Calculated properties

Crystal	Space group	System	Theory	Remark	⁸⁹Y hyperfine A-tensor eigenvalue of smallest magnitude [MHz]	⁸⁹Y principal hyperfine coupling constant (intermediate in magnitude) [MHz]	Largest-magnitude principal component of A(⁸⁹Y) [MHz]
HfZrO₄ (HZO)	Pc, no. 7	(Y_Zr–Y_Hf) defect complex, polar orthorhombic phase, Hf and Zr in alternate (001) planes, charge -1, spin 1/2, about C1 symmetry, nucleus: Y with 7 O at 2.20 to 2.34 Å, part of the defect, 3.9 Å from the atom with the most spin	HSE06	this charge is never the stable one; the isotropic part lacks core polarization	0.45	0.57	0.60